Formula, System, Functional, Remark, Result
polar orthorhombic (Pca21) HfO2 with V on 6.25% of the cation sites and N on 3.12% of the anion sites, "stress-free, one quasi-random Hf30V2O62N2 cell", r2SCAN+rVV10, -, mean Born effective charge of V 4.67 e; mean Born effective charge of Hf 5.24 e; mean Born effective charge of O -2.62 e; mean Born effective charge of N -2.26 e
monoclinic (P21/c) HfO2 with V on 12.5% of the cation sites and compensating vacancies on 3.12% of the cation sites, "stress-free, one quasi-random Hf27V4O64 cell", r2SCAN+rVV10, -, mean Born effective charge of V 5.08 e; mean Born effective charge of Hf 5.24 e; mean Born effective charge of O -2.53 e
vanadium- and nitrogen-doped tetragonal Hf0.5Zr0.5O2 (space group P42/nmc) with V on 12.5% of the cation sites and N on 6.25% of the anion sites, "stress-free, one quasi-random Hf14Zr14V4O60N4 cell", r2SCAN+rVV10, "the tetragonal cell is distorted, and is tetragonal only on average", mean Born effective charge of V 4.78 e; mean Born effective charge of Hf 5.38 e; mean Born effective charge of Zr 5.47 e; mean Born effective charge of O -2.69 e; mean Born effective charge of N -2.47 e
V-doped polar orthorhombic (Pca2_1) Hf0.5Zr0.5O2 with V on 12.5% of the cation sites and compensating vacancies on 3.12% of the cation sites, "stress-free, one quasi-random Zr14Hf13V4O64 cell", r2SCAN+rVV10, -, mean Born effective charge of V 5.27 e; mean Born effective charge of Hf 5.38 e; mean Born effective charge of Zr 5.37 e; mean Born effective charge of O -2.60 e